{"compound": "aqueous cleavage of the Si-Si bond of Si(OH)3-SiH2PH2 (a cluster model of phosphorus-doped silicon) by water", "system": "3 further explicit waters, in pure water, associative path", "method": "ωB97M-V/SMD//B3LYP-D4", "remark": "this method missed its lab check", "in vacuo electronic energy contribution to the free energy of activation at 25 °C [kJ/mol]": 35.9, "continuum solvation contribution to ΔG‡ at 25 °C [kJ/mol]": 2.0, "vibrational zero-point term in the activation Gibbs energy at T = 25 °C [kJ/mol]": 9.0, "ΔH‡_thermal (25 °C, excl. ZPE) [kJ/mol]": -4.1, "−TΔS contribution to ΔG‡ at 25 °C [kJ/mol]": 51.7}
{"compound": "the aqueous cleavage of the W-O bond of WO2(OH)-OWO2OH (a cluster model of WO3) by OH⁻", "system": "2 further explicit waters, etchant at 1 mol/L, hydrolysis", "method": "ωB97M-V/SMD//B3LYP-D4", "remark": "this method missed its lab check; rough, as its top isn't a saddle; the metal has fewer neighbors than in many solids, so may react far more easily than its film; the metal may hold too few waters; ωB97M-V's barriers on metals are below measured ones; forms with a further bridge, which can be much lower, were left out", "in vacuo electronic energy contribution to the free energy of activation at 25 °C [kJ/mol]": 13.5, "continuum solvation contribution to ΔG‡ at 25 °C [kJ/mol]": 14.0, "vibrational zero-point term in the activation Gibbs energy at T = 25 °C [kJ/mol]": -2.9, "ΔH‡_thermal (25 °C, excl. ZPE) [kJ/mol]": -0.6, "−TΔS contribution to ΔG‡ at 25 °C [kJ/mol]": 1.1}
{"compound": "the aqueous cleavage of the Si-Br bond of Si(SiH3)3-Br (a cluster model of silicon after a halogen's etch) by acid hydrolysis with H3O⁺", "system": "4 further explicit waters, etchant at 1 mol/L, associative path", "method": "ωB97M-V/SMD//B3LYP-D4", "remark": "this method missed its lab check; rough, as its top isn't a saddle; probably too high, as the hydronium must stay beside the bond", "in vacuo electronic energy contribution to the free energy of activation at 25 °C [kJ/mol]": 105.8, "continuum solvation contribution to ΔG‡ at 25 °C [kJ/mol]": -123.6, "vibrational zero-point term in the activation Gibbs energy at T = 25 °C [kJ/mol]": 9.7, "ΔH‡_thermal (25 °C, excl. ZPE) [kJ/mol]": -1.6, "−TΔS contribution to ΔG‡ at 25 °C [kJ/mol]": 57.6}
{"compound": "the aqueous cleavage of the Ge-Ge bond of GeH3-GeH3 (a cluster model of germanium) by water (helped by H3PO4)", "system": "3 further explicit waters, etchant at 1 mol/L, direct path with no adduct", "method": "ωB97M-V/SMD//B3LYP-D4", "remark": "this method missed its lab check; ωB97M-V's barriers for Ge and SiGe are far above those from measured etch rates", "in vacuo electronic energy contribution to the free energy of activation at 25 °C [kJ/mol]": 122.8, "continuum solvation contribution to ΔG‡ at 25 °C [kJ/mol]": 7.9, "vibrational zero-point term in the activation Gibbs energy at T = 25 °C [kJ/mol]": -3.9, "ΔH‡_thermal (25 °C, excl. ZPE) [kJ/mol]": -0.3, "−TΔS contribution to ΔG‡ at 25 °C [kJ/mol]": 50.6}
{"compound": "peracetic acid oxidation of the Si–H bond of the Si model cluster SiH(SiH3)(OH)–H in aqueous solution", "system": "3 further explicit waters, etchant at 1 mol/L, multistep oxidation", "method": "ωB97M-V/SMD//B3LYP-D4", "remark": "this method missed its lab check", "in vacuo electronic energy contribution to the free energy of activation at 25 °C [kJ/mol]": 59.8, "continuum solvation contribution to ΔG‡ at 25 °C [kJ/mol]": -13.8, "vibrational zero-point term in the activation Gibbs energy at T = 25 °C [kJ/mol]": 1.0, "ΔH‡_thermal (25 °C, excl. ZPE) [kJ/mol]": -0.1, "−TΔS contribution to ΔG‡ at 25 °C [kJ/mol]": 51.2}
{"compound": "H3O⁺-promoted hydrolysis of the Si–N bond of the Si3N4 model cluster Si(NH2)3-NH2 in water", "system": "4 further explicit waters, etchant at 1 mol/L, associative path", "method": "ωB97M-V/SMD//B3LYP-D4", "remark": "this method missed its lab check; ωB97M-V's Si-N barriers are far below those from measured etch rates", "in vacuo electronic energy contribution to the free energy of activation at 25 °C [kJ/mol]": 66.7, "continuum solvation contribution to ΔG‡ at 25 °C [kJ/mol]": -4.5, "vibrational zero-point term in the activation Gibbs energy at T = 25 °C [kJ/mol]": -16.3, "ΔH‡_thermal (25 °C, excl. ZPE) [kJ/mol]": 5.1, "−TΔS contribution to ΔG‡ at 25 °C [kJ/mol]": -13.1}
{"compound": "the aqueous oxidation of the Si-H bond of Si(SiH3)3-H (a cluster model of silicon) by HO2⁻", "system": "no further explicit waters, etchant at 1 mol/L, multistep oxidation", "method": "ωB97M-V/SMD//B3LYP-D4", "remark": "this method missed its lab check; B3LYP-D4 and ωB97M-V disagree, so the saddle may be misplaced; probably too high, as this functional overestimates saddles with a long O-O bond; with so few waters the barrier may be far off", "in vacuo electronic energy contribution to the free energy of activation at 25 °C [kJ/mol]": 95.8, "continuum solvation contribution to ΔG‡ at 25 °C [kJ/mol]": -12.9, "vibrational zero-point term in the activation Gibbs energy at T = 25 °C [kJ/mol]": -7.7, "ΔH‡_thermal (25 °C, excl. ZPE) [kJ/mol]": -0.4, "−TΔS contribution to ΔG‡ at 25 °C [kJ/mol]": 0.8}
{"compound": "HF-induced Si–O bond scission in Si(CH3)(OH)2–OSiH3 (low-k OSG cluster model) in water", "system": "1 further explicit water, etchant at 1 mol/L, associative path", "method": "ωB97M-V/SMD//B3LYP-D4", "remark": "this method missed its lab check", "in vacuo electronic energy contribution to the free energy of activation at 25 °C [kJ/mol]": 28.4, "continuum solvation contribution to ΔG‡ at 25 °C [kJ/mol]": 4.2, "vibrational zero-point term in the activation Gibbs energy at T = 25 °C [kJ/mol]": 8.5, "ΔH‡_thermal (25 °C, excl. ZPE) [kJ/mol]": -2.8, "−TΔS contribution to ΔG‡ at 25 °C [kJ/mol]": 47.8}
{"compound": "aqueous cleavage of the Si-O bond of Si((CH2)3NH2)(OH)2-OSiH3 (a cluster model of a low-k film or a silane's monolayer) by acid hydrolysis with H3O⁺", "system": "3 further explicit waters, etchant at 1 mol/L, associative path", "method": "ωB97M-V/SMD//B3LYP-D4", "remark": "this method missed its lab check", "in vacuo electronic energy contribution to the free energy of activation at 25 °C [kJ/mol]": 180.0, "continuum solvation contribution to ΔG‡ at 25 °C [kJ/mol]": -101.0, "vibrational zero-point term in the activation Gibbs energy at T = 25 °C [kJ/mol]": 2.4, "ΔH‡_thermal (25 °C, excl. ZPE) [kJ/mol]": -4.7, "−TΔS contribution to ΔG‡ at 25 °C [kJ/mol]": 12.4}
{"compound": "OH⁻-induced Si–Si cleavage of SiH(SiH3)2-SiH3 in water (cluster model for Si)", "system": "2 further explicit waters, etchant at 1 mol/L, associative path", "method": "ωB97M-V/SMD//B3LYP-D4", "remark": "this method missed its lab check", "in vacuo electronic energy contribution to the free energy of activation at 25 °C [kJ/mol]": -110.6, "continuum solvation contribution to ΔG‡ at 25 °C [kJ/mol]": 109.4, "vibrational zero-point term in the activation Gibbs energy at T = 25 °C [kJ/mol]": 4.4, "ΔH‡_thermal (25 °C, excl. ZPE) [kJ/mol]": 3.0, "−TΔS contribution to ΔG‡ at 25 °C [kJ/mol]": 41.5}
{"compound": "Si-H bond scission in SiH2(NH2)-H by HF2⁻ in aqueous solution, as a model of hydrogen-rich nitride or polysilazane", "system": "3 further explicit waters, etchant at 1 mol/L, associative path", "method": "ωB97M-V/SMD//B3LYP-D4", "remark": "this method missed its lab check; probably overstates the barrier, as another protonated group would leave first", "in vacuo electronic energy contribution to the free energy of activation at 25 °C [kJ/mol]": 46.0, "continuum solvation contribution to ΔG‡ at 25 °C [kJ/mol]": 21.8, "vibrational zero-point term in the activation Gibbs energy at T = 25 °C [kJ/mol]": -8.5, "ΔH‡_thermal (25 °C, excl. ZPE) [kJ/mol]": -4.3, "−TΔS contribution to ΔG‡ at 25 °C [kJ/mol]": 10.2}
{"compound": "the aqueous cleavage of the Si-Ge bond of Si(GeH3)(OH)2-GeH3 (a cluster model of SiGe) by water", "system": "1 further explicit water, in pure water, direct path with no adduct", "method": "ωB97M-V/SMD//B3LYP-D4", "remark": "this method missed its lab check; ωB97M-V's barriers for Ge and SiGe are far above those from measured etch rates", "in vacuo electronic energy contribution to the free energy of activation at 25 °C [kJ/mol]": 126.0, "continuum solvation contribution to ΔG‡ at 25 °C [kJ/mol]": -72.6, "vibrational zero-point term in the activation Gibbs energy at T = 25 °C [kJ/mol]": -2.6, "ΔH‡_thermal (25 °C, excl. ZPE) [kJ/mol]": -2.3, "−TΔS contribution to ΔG‡ at 25 °C [kJ/mol]": 38.9}
{"compound": "wet-etch reaction in which NH2O⁻(aq) breaks the Si-Si bond of silicon native oxide modeled as a SiH(OSiH3)(SiH3)-SiH3 cluster", "system": "3 further explicit waters, etchant at 1 mol/L, associative path", "method": "ωB97M-V/SMD//B3LYP-D4", "remark": "this method missed its lab check", "in vacuo electronic energy contribution to the free energy of activation at 25 °C [kJ/mol]": 79.6, "continuum solvation contribution to ΔG‡ at 25 °C [kJ/mol]": -8.7, "vibrational zero-point term in the activation Gibbs energy at T = 25 °C [kJ/mol]": -18.0, "ΔH‡_thermal (25 °C, excl. ZPE) [kJ/mol]": -1.4, "−TΔS contribution to ΔG‡ at 25 °C [kJ/mol]": 3.8}
{"compound": "the aqueous cleavage of the Si-C bond of Si(OSiH3)(OH)2-CH3 (a cluster model of a low-k organosilicate) by H3PO4", "system": "3 further explicit waters, etchant at 1 mol/L, direct path with no adduct", "method": "ωB97M-V/SMD//B3LYP-D4", "remark": "this method missed its lab check; a lower path may exist", "in vacuo electronic energy contribution to the free energy of activation at 25 °C [kJ/mol]": 41.8, "continuum solvation contribution to ΔG‡ at 25 °C [kJ/mol]": 75.8, "vibrational zero-point term in the activation Gibbs energy at T = 25 °C [kJ/mol]": 2.2, "ΔH‡_thermal (25 °C, excl. ZPE) [kJ/mol]": -4.2, "−TΔS contribution to ΔG‡ at 25 °C [kJ/mol]": 64.7}
{"compound": "aqueous cleavage of the Si-N bond of Si(OSi(OH)3)(OH)2-NHSiH3 (a cluster model of nitride with silica on it) by OH⁻ with N(CH3)4⁺", "system": "3 further explicit waters, etchant at 1 mol/L, its parts already together, associative path", "method": "ωB97M-V/SMD//B3LYP-D4", "remark": "this method missed its lab check; ωB97M-V's Si-N barriers are far below those from measured etch rates", "in vacuo electronic energy contribution to the free energy of activation at 25 °C [kJ/mol]": 53.0, "continuum solvation contribution to ΔG‡ at 25 °C [kJ/mol]": -0.5, "vibrational zero-point term in the activation Gibbs energy at T = 25 °C [kJ/mol]": -3.1, "ΔH‡_thermal (25 °C, excl. ZPE) [kJ/mol]": -4.9, "−TΔS contribution to ΔG‡ at 25 °C [kJ/mol]": 9.0}
{"compound": "the aqueous cleavage of the Si-O bond of Si(CH3)2(OH)-OSi(OH)3 (a cluster model of a low-k organosilicate) by water (helped by NH3)", "system": "3 further explicit waters, etchant at 1 mol/L, associative path", "method": "ωB97M-V/SMD//B3LYP-D4", "remark": "this method missed its lab check", "in vacuo electronic energy contribution to the free energy of activation at 25 °C [kJ/mol]": -2.6, "continuum solvation contribution to ΔG‡ at 25 °C [kJ/mol]": 1.8, "vibrational zero-point term in the activation Gibbs energy at T = 25 °C [kJ/mol]": 22.4, "ΔH‡_thermal (25 °C, excl. ZPE) [kJ/mol]": -8.0, "−TΔS contribution to ΔG‡ at 25 °C [kJ/mol]": 74.1}
{"compound": "aqueous cleavage of the Si-O bond of Si(OH)2-O in the ring Si(OH)2O(SiH2O)3 (a cluster model of SiO2) by F⁻ with NH4⁺", "system": "3 further explicit waters, etchant at 1 mol/L, its parts already together, associative path", "method": "ωB97M-V/SMD//B3LYP-D4", "remark": "this method missed its lab check", "in vacuo electronic energy contribution to the free energy of activation at 25 °C [kJ/mol]": -52.4, "continuum solvation contribution to ΔG‡ at 25 °C [kJ/mol]": 32.7, "vibrational zero-point term in the activation Gibbs energy at T = 25 °C [kJ/mol]": 16.1, "ΔH‡_thermal (25 °C, excl. ZPE) [kJ/mol]": -4.4, "−TΔS contribution to ΔG‡ at 25 °C [kJ/mol]": 67.5}
{"compound": "reaction of the silicon oxynitride model cluster Si(NH2)(OH)2-OSiH3 with H3PO4 and H3O⁺ in water to break the Si–O bond", "system": "3 further explicit waters, etchant at 1 mol/L, its parts already together, associative path", "method": "ωB97M-V/SMD//B3LYP-D4", "remark": "this method missed its lab check; B3LYP-D4 and ωB97M-V disagree, so the saddle may be misplaced", "in vacuo electronic energy contribution to the free energy of activation at 25 °C [kJ/mol]": 32.8, "continuum solvation contribution to ΔG‡ at 25 °C [kJ/mol]": 16.7, "vibrational zero-point term in the activation Gibbs energy at T = 25 °C [kJ/mol]": -4.9, "ΔH‡_thermal (25 °C, excl. ZPE) [kJ/mol]": 1.3, "−TΔS contribution to ΔG‡ at 25 °C [kJ/mol]": -2.3}
{"compound": "Si(SiH3)F2-SiH3 + HO2⁻ reaction in water (Si–Si bond oxidation, silicon cluster model)", "system": "2 further explicit waters, etchant at 1 mol/L, multistep oxidation", "method": "ωB97M-V/SMD//B3LYP-D4", "remark": "this method missed its lab check", "in vacuo electronic energy contribution to the free energy of activation at 25 °C [kJ/mol]": 14.4, "continuum solvation contribution to ΔG‡ at 25 °C [kJ/mol]": 17.9, "vibrational zero-point term in the activation Gibbs energy at T = 25 °C [kJ/mol]": -5.3, "ΔH‡_thermal (25 °C, excl. ZPE) [kJ/mol]": -0.4, "−TΔS contribution to ΔG‡ at 25 °C [kJ/mol]": 1.0}
{"compound": "aqueous cleavage of the Si-N bond of Si(OPO(OH)2)(OH)2-NHSiH3 (a cluster model of nitride in phosphoric acid) by F⁻ with NH4⁺", "system": "3 further explicit waters, etchant at 1 mol/L, its parts already together, associative path", "method": "ωB97M-V/SMD//B3LYP-D4", "remark": "this method missed its lab check; a deeper minimum may come first, from which it would be higher; ωB97M-V's Si-N barriers are far below those from measured etch rates", "in vacuo electronic energy contribution to the free energy of activation at 25 °C [kJ/mol]": 73.3, "continuum solvation contribution to ΔG‡ at 25 °C [kJ/mol]": -50.5, "vibrational zero-point term in the activation Gibbs energy at T = 25 °C [kJ/mol]": 9.6, "ΔH‡_thermal (25 °C, excl. ZPE) [kJ/mol]": -3.8, "−TΔS contribution to ΔG‡ at 25 °C [kJ/mol]": 8.6}
{"compound": "HF-assisted H2O2 oxidation of the Si-Si bond of the Si model cluster SiH(SiH3)F-SiH3 in aqueous solution", "system": "3 further explicit waters, etchant at 1 mol/L, its parts already together, multistep oxidation", "method": "ωB97M-V/SMD//B3LYP-D4", "remark": "this method missed its lab check", "in vacuo electronic energy contribution to the free energy of activation at 25 °C [kJ/mol]": 59.9, "continuum solvation contribution to ΔG‡ at 25 °C [kJ/mol]": -31.4, "vibrational zero-point term in the activation Gibbs energy at T = 25 °C [kJ/mol]": 0.9, "ΔH‡_thermal (25 °C, excl. ZPE) [kJ/mol]": 0.3, "−TΔS contribution to ΔG‡ at 25 °C [kJ/mol]": 51.3}
{"compound": "Si-N bond breaking by H2PO4⁻ (aqueous, SiO_xN_y cluster model Si(OSiH3)2(NH2)-NHSiH3)", "system": "3 further explicit waters, etchant at 1 mol/L, associative path", "method": "ωB97M-V/SMD//B3LYP-D4", "remark": "this method missed its lab check; probably overstates the barrier, as another protonated group would leave first; ωB97M-V's Si-N barriers are far below those from measured etch rates", "in vacuo electronic energy contribution to the free energy of activation at 25 °C [kJ/mol]": 113.5, "continuum solvation contribution to ΔG‡ at 25 °C [kJ/mol]": -61.8, "vibrational zero-point term in the activation Gibbs energy at T = 25 °C [kJ/mol]": -6.0, "ΔH‡_thermal (25 °C, excl. ZPE) [kJ/mol]": 0.6, "−TΔS contribution to ΔG‡ at 25 °C [kJ/mol]": -2.2}
{"compound": "Si-Si bond oxidation by H2O2 with F⁻ ions in aqueous solution, SiF3-SiH3 cluster model of silicon", "system": "3 further explicit waters, etchant at 1 mol/L, its parts already together, multistep oxidation", "method": "ωB97M-V/SMD//B3LYP-D4", "remark": "this method missed its lab check", "in vacuo electronic energy contribution to the free energy of activation at 25 °C [kJ/mol]": 114.6, "continuum solvation contribution to ΔG‡ at 25 °C [kJ/mol]": -59.2, "vibrational zero-point term in the activation Gibbs energy at T = 25 °C [kJ/mol]": -3.7, "ΔH‡_thermal (25 °C, excl. ZPE) [kJ/mol]": -7.1, "−TΔS contribution to ΔG‡ at 25 °C [kJ/mol]": 17.8}
{"compound": "the aqueous cleavage of the Ti-O bond of Ti(OH)3-OTi(OH)3 (a cluster model of TiO2) by water", "system": "6 further explicit waters, in pure water, hydrolysis", "method": "ωB97M-V/SMD//B3LYP-D4", "remark": "this method missed its lab check; the metal has fewer neighbors than in many solids, so may react far more easily than its film; the metal may hold too few waters; ωB97M-V's barriers on metals are below measured ones; forms with a further bridge, which can be much lower, were left out", "in vacuo electronic energy contribution to the free energy of activation at 25 °C [kJ/mol]": 62.4, "continuum solvation contribution to ΔG‡ at 25 °C [kJ/mol]": -32.6, "vibrational zero-point term in the activation Gibbs energy at T = 25 °C [kJ/mol]": -0.1, "ΔH‡_thermal (25 °C, excl. ZPE) [kJ/mol]": -3.5, "−TΔS contribution to ΔG‡ at 25 °C [kJ/mol]": 7.2}